Simulation summary

Compound, Space group, System, Functional, Remark, Result
corundum (Al2O3), -, "H_i–F_O, net magnetization 1 μB (q = +3), 0 μB (q = +2), metastable geometry for q = +3", HSE06 + one-dimensional multiphonon theory, "the pair isn't bound at some charges; the repulsion is overstated; such values missed their lab check badly, and real capture can be far faster", "hole trapping cross-section at 300 K, direct multiphonon mechanism, trap charge +2 before capture 3.3e-24 cm²; hole trapping cross-section at 450 K, direct multiphonon mechanism, trap charge +2 before capture 1.8e-22 cm²; hole capture coefficient Cp at 300 K by direct multiphonon capture, initial charge state +2 2.6e-17 cm³/s; apparent activation energy Eσ for hole capture at charge +2, from the cross-section near 300 K 0.27 eV"
beta-Ga2O3, C2/m, "Mn on Ga's site, octahedral Ga site, charge +1, 3 unpaired electrons, no free-carrier scattering, 1e20 defects/cm³, 300 K, relaxation-time approximation", HSE06 (partly with r²SCAN force constants) + T-matrix and Boltzmann transport, the same calculation in r2SCAN missed its lab check on dopants that give free carriers; the defect's scattering is probably a little low; leaves out scattering by the defect's spin or reorientation, upper cutoff frequency for 50% of the cumulative phonon thermal conductivity 2.2 THz; phonon mean free path at 50% cumulative thermal conductivity 77 nm
"aqueous conversion of [In(C2H3O2)3(H2O)3] (octahedral, singlet, ligand bound by 3 carboxyl O) to [In(C2H3O2)3(H2O)] (pentagonal bipyramidal, singlet, ligand bound by 6 carboxyl O)", -, "balanced by liquid water; ligand, in any protonation state: acetate", ωB97M-V/SMD//B3LYP-D4 with 12 explicit outer waters and a learned potential's vibrations, not checked against measurements; unsure by about 10 kJ/mol, ΔG⦵ at 25 °C 25.0 kJ/mol
amorphous oxide of In and Zn in the atomic ratio 2:1, -, "O atom (bonded to 2 In and 1 Zn; to 1 In and 2 Zn without the defect; 3.00 Å from the defect) at interstitial H (charge -1; as H on metal; nearest metals Zn at 1.6 Å, Zn at 1.7 Å, In at 2.9 Å, In at 3.3 Å and Zn at 3.6 Å)", r²SCAN, such values missed their lab check; a learned potential made the glass; usually not the lowest form at this charge; includes a lasting rearrangement of the glass, ¹⁷O NMR quadrupolar coupling parameter C_Q 6.17 MHz; quadrupole asymmetry parameter η 0.54
a-GeS2, -, "reaction Ge-S + H2 → Ge-H + H-S of one molecule with one Ge-S bond, one bond chosen as representative, 2.26 Å long, coordination 4 S at the attacked Ge and 2 Ge at the leaving S, angle at that S 83°", r²SCAN on r²SCAN+rVV10 geometries, not checked against measurements; a learned potential made the glass, relative energy ΔE of the reactant complex (free gas + empty glass = 0) 0.04 eV
α-cristobalite SiO2(101) surface with 4.9 single silanol groups per nm², -, "band of the C-H stretch of CH2 bonded to C and N (the lower in wavenumber of 2 such; one mode per cell) at the reacting site before the step O-Hf(NEtMe)(OH)2* + H2O → O-Hf(OH)3* + HNEtMe (earlier: Hf(NEtMe)4 binds at O-H and loses NEtMe as HNEtMe, then H2O replaces the grafted group's NEtMe with OH, releasing HNEtMe (twice)), supercell cross-section 1.6 nm²", GGA-PBEsol, -, mean internuclear distance r of the bonds taking part in the stretch 1.113 Å
bare Co(0001), -, "Se atom (bonded to 3 Co of the surface) of reacted H2Se (split into Se (on Co) and 2 × H (on Co)), coverage 1.19 per nm²", PBEsol ΔSCF on r²SCAN+rVV10 geometries, not checked against measurements; other products may be lower, shift in Se 3d5/2 core ionisation energy (binding energy plus adsorbate-free surface work function) relative to selenium attached to 2 H in H2Se gas -3.69 eV
gaseous Fe(CO)(NO)2, -, name: carbonyldinitrosyliron, G0W0@ωB97X-D3(BJ)//ωB97X-D3(BJ), not checked against measurements; spin-contaminated, "IE of occupied level 13, numbered from the top with degenerate levels merged 16.2 eV; IE of occupied level 14, numbered from the top with degenerate levels merged 16.2 eV; IE of occupied level 15, numbered from the top with degenerate levels merged 16.7 eV; IE of occupied level 16, numbered from the top with degenerate levels merged 17.0 eV; IE of occupied level 17, numbered from the top with degenerate levels merged 17.0 eV; IE of occupied level 18, numbered from the top with degenerate levels merged 17.0 eV"